DFT results

According to rev-vdW-DF2, TiBr3_ads → TiBr2_ads + Br_ads on silicon-terminated TiSi2(111) with the C54 structure has a length of the breaking Ti-Br bond in the transition state of 3.10 Å, a rigid-slab imaginary frequency at the first-order saddle point, given as a positive number of 19 cm^-1, a q_ads(TS), net Bader charge of -0.34 e and a ZPE difference between transition state and initial state of 0.00 eV.